Cu2SiSe3 (space group Imm2), (010) surface, 11.5 Å film
functional: HSE06
VBM depth below vacuum: 5.0 eV